Computed values

vdW-DF2 gives NO2 adsorbed on the bare (111) facet of Cu (non-dissociative adsorption, θ = 1.14 nm⁻²) a length of the shortest adsorbate-to-surface O-Cu bond of 2.10 Å.